Computed values

crystal & system & method & shortest bond from adsorbate Mo to surface Si [Å] & shortest bond from adsorbate Mo to surface Mo [Å] & shortest bond from adsorbate Cl to surface Si [Å] & longest Mo-Cl bond length within the adsorbate [Å] \\
\hline
MoCl4 adsorbed on Si-terminated Mo3Si(110) precovered with 8.9 Si per nm² & 1.35 nm² cell & rev-vdW-DF2 & 2.54 & 2.90 & 2.17 & 2.64 \\